Computed values

1. (0001) surface of β-Si3N4 bearing 6.0 NH2 and 6.0 NH per square nanometer, band of the antisymmetric N-H stretch of weakly hydrogen-bonded NH2 bonded to Si (one mode per cell) at the reacting site after the step N-H* + SiMe2(NMe2)2 → N-SiMe(NMe2)2* + CH4, simulation cell of 1.5 nm²: DFT (PBEsol) (remark: not checked against measurements; the product may have lower forms; rough, from few k-points) infrared intensity (per cell, summed over both in-plane directions) 270 km/mol
2. 2×1-reconstructed (001) face of Si0.25Ge0.75 otherwise covered with hydrogen, band of the Si-Ge stretch of GeH3 bonded to Si (mixed with the motion of the slab's own bonds; 2 modes per cell) at the reacting site after the step Ge2H6(g) → GeH3* + GeH3* (at the two atoms of one dimer (bare Si and bare Si)), simulation cell of 2.5 nm²: r²SCAN+rVV10 (remark: not checked against measurements; this method's intensities are noisy on Si and Ge, and weak ones by twofold or more; the product may have lower forms) infrared intensity (per cell, field normal to the surface) 0.0 km/mol
3. amorphous SiO2 with 4.1 OH per nm², band of the bend of OH bonded to Si (the highest in wavenumber of 4 such; one mode per cell) at the reacting site before the step O-H* + SiMe3(NMe2) → O-SiMe2(NMe2)* + CH4, 1.5 nm² cell: r²SCAN+rVV10 (remark: not checked against measurements; one small patch, and a learned potential made the glass) infrared intensity (per cell, field normal to the surface) 29 km/mol
4. otherwise H-passivated (110) surface of Si, band of the torsion of SiH bonded to Ge (mixed with the bend of H bonded to two Si; one mode per cell) at the reacting site after the step SiH3* → SiH* + H2(g) (at two bonded surface atoms (Ge-SiH3 and Ge-H)), simulation cell of 1.3 nm²: rev-vdW-DF2 (remark: not checked against measurements; the product may have lower forms) infrared intensity (per cell, field normal to the surface) 2.3 km/mol
5. bare (0001)-oriented Ru, band of the up-and-down vibration of H bonded to three Ru (one mode per cell) at the reacting site before the step NMe2* + H* → HNMe2 (earlier: HNMe2 dissociates at a bond to H), simulation cell of 1.0 nm²: r²SCAN+rVV10 (remark: not checked against measurements) infrared intensity (per cell, field normal to the surface) 0.0 km/mol
6. GaN(0001) covered by 3/4 ML NH2 + 1/4 ML NH3 at Ga atop sites, band of the scissor of NH2 bonded to Ga (mixed with the antisymmetric deformation of NH3 bonded to Ga; the highest in wavenumber of 4 such; one mode per cell), simulation cell of 1.0 nm²: DFT (PBEsol) (remark: not checked against measurements; the slab has an unscreened polarization field) infrared intensity (per cell, field normal to the surface) 16 km/mol
7. Si0.5Ge0.5(100), with OH on each dimer's Si and H on its Ge, on alternate sides of the row, band of the Ge-H stretch of GeH bonded to Ge and two Si (mixed with the Ge-H stretch of GeH bonded to two Ge and Si; 2 modes per cell), 1.2 nm² cell: DFT (PBEsol) (remark: not checked against measurements; one random arrangement of the alloy; rough, from few k-points) infrared intensity (per cell, summed over both in-plane directions) 72 km/mol
8. hydroxylated m-HfO2(-111) surface (OH coverage: 2.3 nm⁻² terminal, 2.3 nm⁻² bridging), band of the antisymmetric C-H stretch of CH3 bonded to Si (6 modes per cell) at the reacting site after the step O-H* + SiMe3Cl → O-SiMe3* + HCl, simulation cell of 1.3 nm²: DFT (PBEsol) (remark: not checked against measurements; the product may have lower forms; rough, from few k-points) infrared intensity (per cell, summed over both in-plane directions) 25 km/mol
9. hydroxyl-terminated α-Al2O3(0001) (15.3 μ-OH/nm²), band of the bend of OH bonded to two Al (the highest in wavenumber of 4 such; one mode per cell) at the reacting site after the step O-H* + O-HfCl3* → (O)2HfCl2* + HCl (earlier: HfCl4 binds at O-H and loses Cl as HCl), simulation cell of 1.4 nm²: rev-vdW-DF2 (remark: not checked against measurements; the product may have lower forms) infrared intensity (per cell, field normal to the surface) 0.3 km/mol
10. (2×1)-reconstructed Ge(100) surface with each dimer capped by one OH and one H and all OH on the same side of the row, band of the Ge-O stretch of OH bonded to Ge and Hf (one mode per cell) at the reacting site after the step O-H* + HfCl4 → O-HfCl3* + HCl, simulation cell of 1.3 nm²: DFT (PBEsol) (remark: not checked against measurements; the product may have lower forms; rough, from few k-points) infrared intensity (per cell, summed over both in-plane directions) 69 km/mol
11. hydroxylated wz-ZnO(0001) with 5.6 OH per nm² in bridging positions, band of the bend of OH bonded to three Zn (the higher in wavenumber of 2 such; 2 modes per cell) at the reacting site before the step O-H* + SiMe3(NMe2) → O-SiMe3* + HNMe2, simulation cell of 1.1 nm²: r²SCAN+rVV10 (remark: not checked against measurements; the slab has an unscreened polarization field) infrared intensity (per cell, field normal to the surface) 2.0 km/mol
12. saturated AlN(10-10) with one Al–NH2 bond per topmost Al and one N–H bond per topmost N, band of the umbrella of CH3 bonded to Si (3 modes per cell) at the reacting site after the step N-H* + SiMe3(NMe2) → N-SiMe3* + HNMe2, simulation cell of 0.9 nm²: r²SCAN+rVV10 (remark: not checked against measurements; the product may have lower forms) infrared intensity (per cell, field normal to the surface) 18 km/mol